We ran mBEEF on Ti3WN2 (Imm2) (remark: doubtful: the average over energy may be far from the value at the Fermi level itself, and can even change the other way) and found that its density of states within about 0.2 eV of the Fermi level is 0.652 states/eV per atom.

We ran PBEsol on NiPdZn$_{2}$As$_{2}$ (P$\bar{4}$m2) (-1.5% uniaxial strain parallel to [100]) (remark: without LO-TO splitting) and found that its top optical phonon is 240 cm-1.

We ran SevenNet-0 (machine-learned potential) on KSeO$_{2}$F (P2$_{1}$/m) and found that its lowest optical phonon at the zone centre (negative if imaginary) is 36.29 cm⁻¹.

We ran PET-OMat-S (machine-learned potential) on WMoIrCo (Pmmm) (biaxially strained by +1.2% in the (001) plane) (remark: without LO-TO splitting) and found that its top optical phonon is 201 cm-1.

We ran r²SCAN on Sc$_{3}$Hf$_{2}$AlRh$_{6}$ (Immm) and found that its volume is 16.3 Å³/atom.

When Na3WO3F3 (R3) is calculated with HSE06, the calculated smallest direct gap is 6.450 eV, the shear modulus (Hill average) is 25.80 GPa, the Young's modulus (Hill average) is 65.49 GPa, the elastic constant C11 is 89.47 GPa, the elastic constant C12 is 34.93 GPa and the elastic constant C13 is 27.74 GPa.

We ran r2SCAN+D3(BJ)-ATM on Cd2GeSiN4 (I-4) and found that its lowest optical phonon at the zone centre (negative if imaginary) is 123.5 cm⁻¹, its mean electronic relative permittivity is 5.655, its long-wavelength refractive index (mean over directions) is 2.378 and its birefringence (extraordinary less ordinary index) is -0.048.

We ran r²SCAN on wurtzite BP (P6$_{3}$mc) (uniaxially strained by -3.6% along [0001], zero transverse strain) and found that its static permittivity is 8.8. As measured, unstrained BP (phase not stated) has a static permittivity of 11 (zero frequency).

When Mo$_{4}$CuGa (I422) (constrained to the Ta$_{4}$CuGa lattice) is calculated with PBEsol, the resistivity times mean free path, ρλ (along c) is 18.69 10⁻¹⁶ Ω m².

We ran HSE06 on SrSc$_{2}$Te$_{4}$ (P2/m) and found that its volume is 33.7 Å³/atom.

When ordered Sn$_{0.5}$Ge$_{0.5}$Se$_{2}$ (C2/m) (biaxially strained by -1.5% in the (100) plane) is calculated with PET-OMAD-S+D3(BJ) (machine-learned potential) (remark: without LO-TO splitting), the top optical phonon is 259 cm-1.

We ran PET-MAD-S 1.6 (machine-learned potential) on ordered In$_{0.75}$Ga$_{0.25}$Sb$_{0.5}$As$_{0.5}$ (P3m1) and found that its shear modulus (Hill average) is 23.84 GPa, its Young's modulus (Hill average) is 61.60 GPa, its elastic constant C11 is 79.43 GPa, its elastic constant C12 is 34.38 GPa, its elastic constant C13 is 28.32 GPa and its elastic constant C33 is 104.8 GPa.

We ran PET-OMAD-S+D3(BJ) (machine-learned potential) on IBr3 (P-1) (at 3 GPa) and found that its lowest optical phonon at the zone centre (negative if imaginary) is 49.84 cm⁻¹.

When TaVIn (Imma) is calculated with HSE06, the density of states within about 0.2 eV of the Fermi level is 0.560 states/eV per atom.

When TaPt (R-3m) is calculated with PBEsol, the energy of formation is -0.37 eV/atom.

We ran HSE06 on ordered Sn$_{0.5}$Ge$_{0.5}$S$_{2}$ (I$\bar{4}$) and found that its lowest optical phonon at the zone centre (negative if imaginary) is 83.74 cm⁻¹.

We ran PET-OMat-S (machine-learned potential) on ordered Mg$_{0.25}$Cd$_{0.75}$Se$_{0.25}$Te$_{0.75}$ (R3m) (remark: without LO-TO splitting) and found that its top optical phonon is 245 cm-1.

When Ta$_{5}$Pt (Cmmm) is calculated with HSE06, the density of states within about 0.2 eV of the Fermi level is 0.612 states/eV per atom.

We ran PBEsol on Co$_{2}$FeSi (Fm$\bar{3}$m) (-2.4% uniaxial strain parallel to [001]) and found that its volume is 10.6 Å³/atom.

We ran r²SCAN on Cs$_{2}$RbTlPd$_{2}$S$_{4}$ (Cm) (remark: without LO-TO splitting) and found that its top optical phonon is 314 cm-1.

We ran GW (G0W0 from HSE06) on In$_{2}$O$_{3}$ (R$\bar{3}$) (+2.25% [11$\bar{2}$0]/[1$\bar{1}$00] shear strain) and found that its calculated band gap is 3.01 eV. In experiments on unstrained In2O3 (bixbyite), the band gap is 2.7 eV (approximate, at zone centre, ARPES).

We ran PBE0 on NaAgC$_{2}$ (P4/mmm) and found that its elastic constant C33 is 348.4 GPa, its elastic constant C44 is 3.43 GPa and its Poisson's ratio (Hill average) is 0.287.

When BaIrAs$_{2}$ (R$\bar{3}$m) is calculated with r²SCAN, the phonon-limited resistivity at 300 K is 44.9 μΩ cm.

When ordered Cd$_{1.5}$Zn$_{0.5}$Au (P4/mmm) is calculated with PET-OMAD-S (machine-learned potential), the lowest optical phonon at the zone centre (negative if imaginary) is 47.04 cm⁻¹.

We ran HSE06 on Li$_{2}$PtH$_{6}$ (Fm$\bar{3}$m) (biaxially strained by +3.6% in the (001) plane) and found that its calculated smallest direct gap is 5.497 eV.

We ran AM05 on Ti$_{4}$AuAg (P4/mmm) and found that its energy of formation is -0.21 eV/atom.

When NbAsS (Immm) is calculated with SevenNet-0 (machine-learned potential) (remark: without LO-TO splitting), the top optical phonon is 299 cm-1.

We ran PET-OMat-S (machine-learned potential) on YAuZn$_{2}$Ge (I4mm) (remark: without LO-TO splitting) and found that its top optical phonon is 216 cm-1.

When VMoIrAu (Pmmm) (constrained to the VMoIrRh lattice) is calculated with MS-PBEl, the density of states within about 0.2 eV of the Fermi level is 0.657 states/eV per atom and the mean Fermi velocity is 3.954 10⁵ m/s.

When La4Pd3O8 (I4/mmm) is calculated with HSE06, the volume is 14.6 Å³/atom.

When ordered AlP$_{0.4}$As$_{0.4}$Sb$_{0.2}$ (Imm2) (pressurized to 2 GPa) is calculated with PET-OMAD-S (machine-learned potential), the volume is 22.4 Å³/atom.

When ScNi4In (Cmmm) is calculated with PBEsol (remark: without LO-TO splitting), the top optical phonon is 354 cm-1.